Computed values

the reaction Ir(acac)(CO)2* + H* → Ir(CO)2* + Hacac* on Ir(100) (Hacac: acetylacetone (enol), acac: acetylacetonate) was studied in rev-vdW-DF2 (remark: the saddle is only one stage's, and another may be higher; DFT didn't follow the whole path), where its length of the breaking Ir-O bond in the transition state equals 2.27 Å, its O-H bond length in the transition state (forming bond) equals 1.33 Å, its magnitude of the TS imaginary frequency with the slab atoms held fixed equals 799 cm⁻¹, its transition-state net Bader charge of the adsorbate equals -0.25 e and its zero-point energy contribution to the forward activation barrier equals -0.06 eV.